DFT results

Q: What does r2SCAN give for TiZnCu₂O₄ (space group C2/m, No. 12)?
A: The formation energy is -1.81 eV per atom.

Q: What does r2SCAN give for IrLaSrH₆Te (space group P2/m, No. 10)?
A: The average volume per atom is 14.8 Å³/atom.

Task: estimate the r2SCAN result for the (11-20) surface of Pt8Zn (space group R-3).
Answer: E_surf 1.86 J m-2

Task: estimate the the study of a defect (r²SCAN, along one configuration coordinate) result for a P_S center in Cu₂Ba₃Li₄Ge₂SiS₁₂ (space group C2, No. 5).
Answer: Huang-Rhys factor of the defect 8.6